Calculated properties

SrRuAsF (space group P4/nmm, No. 129) by r2SCAN meta-GGA → shear modulus of elasticity 44.9 GPa, Young's modulus 114 GPa, Poisson's ratio (μ) 0.27, density 6.40 g/cc, bulk modulus B 80.7 GPa, universal anisotropy index A^U 0.48
TaNb2Mo3 (space group P4/mmm) by r2SCAN meta-GGA → shear modulus of elasticity 77.9 GPa, Young's modulus 210 GPa, Poisson's ratio (μ) 0.35, density 10.9 g/cc, bulk modulus B 231 GPa, universal anisotropy index A^U 0.73
TiZn6 (space group R-3m) by r2SCAN meta-GGA → shear modulus of elasticity 44.3 GPa, Young's modulus 115 GPa, Poisson's ratio (μ) 0.30, density 6.90 g/cc, bulk modulus B 94.1 GPa, universal anisotropy index A^U 1.3
V6PtIn (space group Pm-3, No. 200) by r2SCAN meta-GGA → shear modulus of elasticity 83.8 GPa, Young's modulus 212 GPa, Poisson's ratio (μ) 0.27, density 8.76 g/cc, bulk modulus B 152 GPa, universal anisotropy index A^U 0.38
Sc4CoRh2Ga (space group R-3m) by r2SCAN meta-GGA → shear modulus of elasticity 55.9 GPa, Young's modulus 145 GPa, Poisson's ratio (μ) 0.29, density 6.29 g/cc, bulk modulus B 118 GPa, universal anisotropy index A^U 0.03
WRu3 (space group Pm-3m, No. 221) by r2SCAN meta-GGA → shear modulus of elasticity 179 GPa, Young's modulus 455 GPa, Poisson's ratio (μ) 0.27, density 14.4 g/cc, bulk modulus B 334 GPa, universal anisotropy index A^U 0.70
Ba3Rh2Au2 (space group C2/m) by r2SCAN meta-GGA → shear modulus of elasticity 17.5 GPa, Young's modulus 45.9 GPa, Poisson's ratio (μ) 0.31, density 8.00 g/cc, bulk modulus B 39.8 GPa, universal anisotropy index A^U 0.37
LaMoB3 (space group P21/m, No. 11) by r2SCAN meta-GGA → shear modulus of elasticity 129 GPa, Young's modulus 311 GPa, Poisson's ratio (μ) 0.20, density 7.26 g/cc, bulk modulus B 174 GPa, universal anisotropy index A^U 0.19
Nb2Pd9Te (space group P4/mmm, No. 123) by r2SCAN meta-GGA → shear modulus of elasticity 54.4 GPa, Young's modulus 147 GPa, Poisson's ratio (μ) 0.35, density 11 g/cc, bulk modulus B 163 GPa, universal anisotropy index A^U 0.50
Zr2Rh2Ga3 (space group C2/m, No. 12) by r2SCAN meta-GGA → shear modulus of elasticity 67.2 GPa, Young's modulus 176 GPa, Poisson's ratio (μ) 0.31, density 8.46 g/cc, bulk modulus B 152 GPa, universal anisotropy index A^U 0.43
HfZrPd2Cu2In2 (space group P-4m2, No. 115) by r2SCAN meta-GGA → shear modulus of elasticity 43.2 GPa, Young's modulus 118 GPa, Poisson's ratio (μ) 0.36, density 10.3 g/cc, bulk modulus B 144 GPa, universal anisotropy index A^U 2.8
Mn3Fe2 (space group R-3m, No. 166) by r2SCAN meta-GGA → shear modulus of elasticity 55.0 GPa, Young's modulus 139 GPa, Poisson's ratio (μ) 0.27, density 6.80 g/cc, bulk modulus B 100 GPa, universal anisotropy index A^U 5.2
La6MgCo2 (space group C2/m, No. 12) by r2SCAN meta-GGA → shear modulus of elasticity 14.2 GPa, Young's modulus 36.7 GPa, Poisson's ratio (μ) 0.29, density 6.20 g/cc, bulk modulus B 29.3 GPa, universal anisotropy index A^U 3.6
Ga2(HPO3)3 (space group P63/m, No. 176) by r2SCAN meta-GGA → shear modulus of elasticity 22.7 GPa, Young's modulus 56.0 GPa, Poisson's ratio (μ) 0.23, density 3.18 g/cc, bulk modulus B 29.9 GPa, universal anisotropy index A^U 2.3
TiNiSi-type MnCoGe by r2SCAN meta-GGA → shear modulus of elasticity 64.5 GPa, Young's modulus 170 GPa, Poisson's ratio (μ) 0.31, density 7.96 g/cc, bulk modulus B 146 GPa, universal anisotropy index A^U 0.30
Cu3(PF6)F6 (space group Im-3m, No. 229) by r2SCAN meta-GGA → shear modulus of elasticity 30.5 GPa, Young's modulus 81.9 GPa, Poisson's ratio (μ) 0.34, density 3.52 g/cc, bulk modulus B 88.0 GPa, universal anisotropy index A^U 2.3
BaBiSb (space group P21/m, No. 11) by r2SCAN+rVV10 → shear modulus of elasticity 18.4 GPa, Young's modulus 46.4 GPa, Poisson's ratio (μ) 0.26, density 7.14 g/cc, bulk modulus B 31.2 GPa, universal anisotropy index A^U 0.83
SrZnAl3 (space group I4mm, No. 107) by r2SCAN meta-GGA → shear modulus of elasticity 49.8 GPa, Young's modulus 118 GPa, Poisson's ratio (μ) 0.18, density 3.70 g/cc, bulk modulus B 61.4 GPa, universal anisotropy index A^U 0.12
Nb6MnRh (space group Pm-3, No. 200) by r2SCAN meta-GGA → shear modulus of elasticity 86.6 GPa, Young's modulus 224 GPa, Poisson's ratio (μ) 0.30, density 8.68 g/cc, bulk modulus B 183 GPa, universal anisotropy index A^U 0.55
AuSn2S (space group R-3m, No. 166) by r2SCAN meta-GGA → shear modulus of elasticity 23.6 GPa, Young's modulus 63.2 GPa, Poisson's ratio (μ) 0.34, density 8.46 g/cc, bulk modulus B 63.9 GPa, universal anisotropy index A^U 1.8
Ta5Cu (space group C2/m) by r2SCAN meta-GGA → shear modulus of elasticity 63.4 GPa, Young's modulus 172 GPa, Poisson's ratio (μ) 0.36, density 15.7 g/cc, bulk modulus B 198 GPa, universal anisotropy index A^U 0.59
LaPtGa2 (space group Cmcm, No. 63) by r2SCAN meta-GGA → shear modulus of elasticity 34.9 GPa, Young's modulus 93.8 GPa, Poisson's ratio (μ) 0.34, density 9.23 g/cc, bulk modulus B 99.8 GPa, universal anisotropy index A^U 0.77
Rh2ZrSi (space group Cmcm, No. 63) by r2SCAN meta-GGA → shear modulus of elasticity 74.9 GPa, Young's modulus 201 GPa, Poisson's ratio (μ) 0.34, density 8.80 g/cc, bulk modulus B 210 GPa, universal anisotropy index A^U 1.5
Mo2FeB2 (space group P4/mbm, No. 127) by r2SCAN meta-GGA → shear modulus of elasticity 187 GPa, Young's modulus 461 GPa, Poisson's ratio (μ) 0.23, density 8.50 g/cc, bulk modulus B 288 GPa, universal anisotropy index A^U 0.23; vs measured: density = 8.441 g/cm³
LaOS (space group Cmce, No. 64) by r2SCAN meta-GGA → shear modulus of elasticity 42.6 GPa, Young's modulus 111 GPa, Poisson's ratio (μ) 0.30, density 5.29 g/cc, bulk modulus B 92.5 GPa, universal anisotropy index A^U 0.52
Y3RhO6 (space group R-3, No. 148) by r2SCAN meta-GGA → shear modulus of elasticity 52.6 GPa, Young's modulus 142 GPa, Poisson's ratio (μ) 0.35, density 5.66 g/cc, bulk modulus B 145 GPa, universal anisotropy index A^U 1.2
PtVO4 (space group I41md) by r2SCAN meta-GGA → shear modulus of elasticity 106 GPa, Young's modulus 280 GPa, Poisson's ratio (μ) 0.32, density 8.30 g/cc, bulk modulus B 258 GPa, universal anisotropy index A^U 2.3
Sr4Sn2Bi5 (space group P2/m, No. 10) by r2SCAN+rVV10 → shear modulus of elasticity 15.9 GPa, Young's modulus 42.1 GPa, Poisson's ratio (μ) 0.32, density 7.18 g/cc, bulk modulus B 37.6 GPa, universal anisotropy index A^U 0.61
In2AsSe (space group P4/mmm, No. 123) by r2SCAN meta-GGA → shear modulus of elasticity 38.4 GPa, Young's modulus 96.9 GPa, Poisson's ratio (μ) 0.26, density 6.71 g/cc, bulk modulus B 67.2 GPa, universal anisotropy index A^U 0.16
In2Sb (space group P-3m1, No. 164) by r2SCAN+rVV10 → shear modulus of elasticity 16.9 GPa, Young's modulus 44.6 GPa, Poisson's ratio (μ) 0.32, density 6.83 g/cc, bulk modulus B 41.8 GPa, universal anisotropy index A^U 0.39
VCrPd6 (space group P4/mmm, No. 123) by r2SCAN meta-GGA → shear modulus of elasticity 65.9 GPa, Young's modulus 176 GPa, Poisson's ratio (μ) 0.33, density 10.5 g/cc, bulk modulus B 174 GPa, universal anisotropy index A^U 1.6
NdPd2Si (space group Pnma, No. 62) by r2SCAN meta-GGA → shear modulus of elasticity 42.0 GPa, Young's modulus 113 GPa, Poisson's ratio (μ) 0.35, density 8.64 g/cc, bulk modulus B 124 GPa, universal anisotropy index A^U 0.23